Q: What does r²SCAN + spin-orbit coupling give for Cu3Au-type HfIr$_3$ (remark: not checked against measurements)?
A: The Drude plasma frequency squared, (ħω_p,D)² is 29.2 eV².

Q: What does rev-vdW-DF2 give for cyclo[C(CH2CH3)(SiCl)CHCHCHCH] adsorbed on Ni/Si-terminated NiSi(010) (axes b < a < c)?
A: The nearest surface Ni distance from adsorbate Si is 2.34 Å, the d$_{min}$(Si_ads-Si_surf) is 2.35 Å, the nearest surface Ni distance from adsorbate C is 2.18 Å, the nearest surface Si distance from adsorbate C is 1.92 Å, the max. C-C bond length (adsorbate) is 1.56 Å and the C-Si bond length of the adsorbed species is 1.98 Å.